## Bi2Sb2S3 (R-3m, rhombohedral)
rVV10 results
formation energy from the elements: -0.35 eV/atom

## V4AlC2P (P-6m2)
r2SCAN+D3(BJ)-ATM results
V/N: 11.3 Å³ per atom

## GePbS4 (I-4, tetragonal)
DFT-PBEsol results
remark: without LO-TO splitting
top zone-centre optical mode: 381 cm^-1

## ordered In0.2Ga0.6Al0.2P (R3m, rhombohedral)
DFT (LDA) results
remark: doubtful: it includes the strain energy of another functional's geometry
formation energy from the elements: -0.38 eV/atom